Formula	Symmetry	System	Functional	Remark	Result
α-quartz SiO₂	P3₂21, no. 154	Pb_Si, charge -1, spin 1/2, about C1 symmetry, nucleus: O with 1 Si at 1.59 Å and 1 Pb at 2.18 Å, 2.18 Å from the atom with the most spin	PBEsol on HSE06 geometries	-	isotropic ¹⁷O hyperfine coupling a -93.6 MHz; axial ¹⁷O hyperfine coupling b (A∥ = a + 2b) -38.2 MHz; quadrupole coupling eQVzz/h of ¹⁷O 4.18 MHz; net spin on the atom (in its Voronoi cell) 0.240 electrons
loss of one H atom from adsorbed CH₃CH₂I to the Ni(111) surface, leaving CH₃CHI* and H*	-	-	harmonic transition-state theory on optB88-vdW//rev-vdW-DF2	the same calculation in rev-vdW-DF2 missed its lab check on barriers; the path may rise further; only an estimate, as no saddle converged; a reactant or product has no intact minimum; further bonds break past the saddle	log10 of the forward rate constant in s⁻¹ (200 °C) 8.5; log10 of the forward rate constant in s⁻¹ (300 °C) 9.0; log10 of the forward rate constant in s⁻¹ (400 °C) 9.4; log10 of the reaction probability per collision from the gas (300 °C) 0.0
Hf on Si's site near the interface of HfO2 on Si(001)	-	1.3 Å into the Si from interface 2, the lower (001) face of Si against HfO2, at a site bonded to 4 Si	TASK	one site in one model; a metastable level in HSE06; includes a wider rearrangement of the stack; not converged with the cell's size; its depth differs with its charge	transition level above valence band of Si (+2/+1) 0.89 eV
Ru(0001) with no preadsorbed species	-	band of the skeletal bend at N bonded to two C and two Ru (mixed with the antisymmetric Ru-N stretch of N bonded to two C and two Ru; the 2nd highest in wavenumber of 3 such; one mode per cell) at the reacting site before the step NMe2* → NMe* + CH3* (earlier: NMe2 is adsorbed alone), slab model with a cell area of 1.0 nm²	rev-vdW-DF2	such values missed their lab check in r2SCAN+rVV10	harmonic wavenumber 402 cm-1
tetragonal SrTiO3	I4/mcm	Rh on Ti's site, charge +1, spin 1, about C1 symmetry, nucleus: O with 1 Rh at 1.86 Å, 1 Ti at 2.14 Å and 2 Sr at 2.68 to 2.75 Å, 1.86 Å from the atom with the most spin	DD-PBE0 on HSE06 geometries	some of the distortion may be the host's own	isotropic ¹⁷O hyperfine coupling a -9.11 MHz; axial ¹⁷O hyperfine coupling b (A∥ = a + 2b) 12.7 MHz; quadrupole coupling eQVzz/h of ¹⁷O -3.70 MHz; net spin on the atom (in its Voronoi cell) 0.309 electrons
zinc blende GaAs	-	S_As-V_Ga associate, energetically preferred configuration in each charge state	DD-r²SCAN	-	relaxation volume (charge -1, Fermi level at the valence band top) -15.2 Å³; relaxation volume (charge -1, Fermi level at the conduction band bottom) -33.4 Å³; slope of the formation energy with tensile biaxial strain in the (001) plane (charge -1, Fermi level at the valence band top, minimum over orientations) 58 meV/%; slope of the formation energy with tensile biaxial strain in the (001) plane (charge -1, Fermi level at the valence band top, maximum over orientations) 93 meV/%; slope of the formation energy with tensile strain under uniaxial stress along [110] (charge -1, Fermi level at the valence band top, minimum over orientations) 16 meV/%; slope of the formation energy with tensile strain under uniaxial stress along [110] (charge -1, Fermi level at the valence band top, maximum over orientations) 75 meV/%
monoclinic ZrO₂	-	Mg_Zr-Nb_Zr associate, charge -2, spin 1/2, about C1 symmetry, nucleus: Mg with 6 O at 2.04 to 2.28 Å, part of the defect, 3.16 Å from the atom with the most spin	HSE06	the isotropic part lacks core polarization	isotropic ²⁵Mg hyperfine coupling a -1.47 MHz; axial ²⁵Mg hyperfine coupling b (A∥ = a + 2b) -0.16 MHz
the reaction NH3* + O* → NH2* + OH* on Ir(100)	-	-	harmonic transition-state theory on rev-vdW-DF2	this method missed its lab check on barriers	log10 of the backward rate constant in s⁻¹ (300 °C, per site at unit coverages) 5.9
hydroxylated α-Al₂O₃(0001) slab carrying 15.3 bridging OH groups per square nanometre	-	reaction O-H* + Y(MeCp)3 → O-Y(MeCp)2* + MeCpH (first ligand exchange), computational cell spanning 1.37 nm^2	r²SCAN+rVV10	not checked against measurements; a ligand has slipped in that state	adsorption energy before reaction (negative if bound) -1.04 eV
single Ni adatom at a close-packed step of V(110)	-	-	transition-state theory on r²SCAN+rVV10 with PBEsol's prefactor	this method missed its lab check on barriers; the adatom is metastable, as it's lower once it enters or rearranges the surface	rate per path of hopping along the step's foot (25 °C) 2.2e+06 s⁻¹; rate per path of hopping along the step's foot (100 °C) 3.6e+07 s⁻¹; rate per path of hopping along the step's foot (250 °C) 9e+08 s⁻¹; rate per path of hopping along the step's foot (400 °C) 5.3e+09 s⁻¹
Co	Fm3̄m, no. 225	bound vacancy–argon pair, FM, thermal-equilibrium vacancies, p_Ar = 1 bar, compound formation neglected	RPBE	not checked against measurements	log10 of the solubility in Ar atoms per host atom (100 °C) -111.2; log10 of the solubility in Ar atoms per host atom (400 °C) -64.3; log10 of the solubility in Ar atoms per host atom (800 °C) -42.5
heavily doped InGaZnO₄ (R3m) in which 1.4×10²¹ tellurium atoms per cm³ replace 11.1% of the gallium atoms	-	Ga and Zn on separate crystal planes, periodically arranged neutral dopants, cell fixed to the undoped r2SCAN one, site point group m, spin-orbit interaction omitted	HSE06 on r²SCAN geometries	not checked against measurements; another form is close in energy, and other methods may prefer it; the conduction band edge is ill-defined	shift on doping of the lowest level into which the conduction band edge splits (minority spin) -2.283 eV; spectral weight of the lowest level into which the conduction band edge splits (minority spin) 25 %; shift on doping of the second-lowest level into which the conduction band edge splits (minority spin) 0.449 eV; spectral weight of the second-lowest level into which the conduction band edge splits (minority spin) 71 %
As₂Se₃ with an amorphous structure	-	reaction As-Se + H2 → As-H + H-Se of one molecule with one As-Se bond, unreacted molecule beside one As–Se bond (2.67 Å, chosen for a low saddle-point energy), As under attack 3-fold coordinated by Se, leaving Se 2-fold by As at 108° to the bond	r²SCAN+rVV10	a learned potential made the glass	Bader charge of the attacked As 0.57 e; Bader charge of the leaving Se -0.43 e; Bader charge of the molecule's attacking H -0.06 e; Bader charge of the transferred H 0.02 e
amorphous In-Ga-Zn-O (In:Ga:Zn = 3:1:1)	-	O atom (neighbours Zn at 1.84 Å (which has 4 O), Ga at 1.87 Å (4 O), In at 2.16 Å (6 O); 2.16 Å from the defect) at an O vacancy (charge +2; the missing O was bonded to 1 In, 1 Ga and 1 Zn; nearest metals In at 2.1 Å, Ga at 2.1 Å, Zn at 2.4 Å, In at 3.2 Å and Ga at 3.3 Å), broadening width 1 eV, energies corrected to reproduce the experimental peak in ZnO	r²SCAN with a full core hole	not checked against measurements; a learned potential made the glass	peak cross-section of the O K-edge absorption (1st of 3 peaks) 1.03 Mb; peak cross-section of the O K-edge absorption (2nd of 3 peaks) 0.75 Mb; peak cross-section of the O K-edge absorption (3rd of 3 peaks) 0.58 Mb
amorphous In-Ga-O with In:Ga = 1:1	-	O atom (bonded to 3 In; 3.83 Å from the defect) at interstitial H (charge -1; as H on metal; nearest metals Ga at 1.6 Å, In at 2.0 Å, Ga at 2.7 Å, In at 2.7 Å and Ga at 3.3 Å)	r²SCAN	not checked against measurements; a learned potential made the glass; usually not the lowest form at this charge; without the cell's charged background, about 0.2 eV higher per unit of positive charge; with the core hole its sign may differ	initial-state O 1s binding-energy shift (relative to its element's mean in the defect-free film) -0.61 eV; initial-state O 1s binding-energy shift (relative to the same atom without the defect) 0.16 eV
P diffusion into the Si-terminated PtSi(011) surface	-	axes b < a < c, 1.3 P atoms/nm², from its most stable site on the surface to that up to 2.37 Å deep	r²SCAN+rVV10 + harmonic transition-state theory on rescaled rev-vdW-DF2 geometries and vibrations	not checked against measurements; the saddle leads to a state with a displaced host atom	log10 of the rate constant in s⁻¹ (200 °C) -20.9; log10 of the rate constant in s⁻¹ (300 °C) -15.1; log10 of the rate constant in s⁻¹ (400 °C) -11.0
the reaction Si3H8* → SiH3SiH2* + SiH3* on Si-terminated tetragonal MoSi2(112) precovered with 2.4 (CH3)3CN per nm²	-	1.65 nm² cell	optB88-vdW//rev-vdW-DF2	the same calculation in rev-vdW-DF2 missed its lab check on clean surfaces' barriers; the barrier may be too high, as the path starts above the reactants' lowest state; the layer rearranges into a higher form than its reference, and a lower one may exist; only an estimate, as no saddle converged	activation barrier from the adsorbed reactant 1.61 eV; reverse activation barrier from the separately adsorbed products 2.22 eV; energy of the transition state relative to the gas-phase reactant 1.04 eV
amorphous In-Ga-O with In:Ga = 2:1	-	In atom (with a share of the trapped electrons; neighbours O at 2.13, 2.19, 2.21 and 2.39 Å; nearest metal Ga at 2.86 Å; 1.9 Å from the defect) at an O vacancy (charge 0; the missing O was bonded to 2 In and 1 Ga; nearest metals Ga at 1.6 Å, In at 1.9 Å, In at 2.6 Å, Ga at 3.1 Å and In at 3.6 Å)	r²SCAN	a learned potential made the glass	gain of s electrons in the atom's sphere (relative to the same atom without the defect) 0.11
an N dangling bond (backed by two Si) with O in place of the N near the interface of Si3N4 on the polar faces of GaN	-	2.5 Å into the amorphous Si3N4 from interface 2, the N face, (000-1), of GaN against Si3N4	HSE06	one site in one model; shallow levels aren't counted; its depth differs with its charge	stable charge with the Fermi level at the VBM of GaN 2 e; stable charge with the Fermi level at the CBM of GaN 0.00 e
zinc blende BAs	-	Cr_B, M_tot = 3 μ_B at q = 0, M_tot = 4 μ_B at q = -1	HISS	from an extrapolated curve; such barriers missed their lab check, and real ones can be far lower	classical capture barrier from the configuration-coordinate curves (electron capture at charge 0) 1.19 eV; classical capture barrier from the configuration-coordinate curves (hole capture at charge -1) 1.93 eV
clean (0001) surface of the β polymorph of Si₃N₄	-	band of the antisymmetric C-H stretch of CH3 bonded to Si (the lower in wavenumber of 2 such; one mode per cell) at the reacting site after the step SiMe3(NMe2) → SiMe3* + NMe2*, slab model with a cell area of 1.5 nm²	rev-vdW-DF2	not checked against measurements; the product may have lower forms	infrared intensity (per cell, field normal to the surface) 4.5 km/mol
hydroxylated hexagonal La2O3(0001), with 10.0 OH per nm²	-	surface O atom (bonded to H and 2 La, and to Al of the adsorbate; donating an H bond to O; 0.1 Å above the adsorbate-free surface's top heavy atom) beside the adsorbed product of the step O-AlMe(OiPr)* + H2O → O-Al(OH)(OiPr)* + CH4 (earlier: AlMe2(OiPr) monomer binds at O-H and loses Me as CH4), coverage 0.83 per nm²	r²SCAN+rVV10	one of several forms of this termination; the surface is metastable, as it has a lower form; the product may have lower forms	bond length O-H 0.98 Å; shortest bond length O-La 2.59 Å; longest bond length O-La 2.81 Å; bond length O-Al (to the adsorbate) 1.78 Å; hydrogen-bond length from H to its acceptor (donated to O) 1.83 Å
gas-phase protolysis Ni(CH2CHCH2)Cp + CH3C(O)OH → Ni(CH2CHCH2)(CH3C(O)O) + CpH	-	-	ωB97X-D3(BJ)	-	Ni-C distance (reacting bond in the first reactant) 2.08 Å; Ni-C Mayer bond order (reacting bond in the first reactant) 1.74; Hirshfeld charge on the Ni in the first reactant 0.10 e; H-O distance (reacting bond in the second reactant) 0.97 Å; H-O Mayer bond order (reacting bond in the second reactant) 0.95
association complex formed by WH₂Cl₄ and AlH₃ in the gas phase before they exchange ligands to yield WH₃Cl₃ and AlH₂Cl	-	singlet state	PW6B95-D3(BJ)//ωB97X-D3(BJ)	not checked against measurements	enthalpy at 298 K relative to the separated reactants -118.0 kJ/mol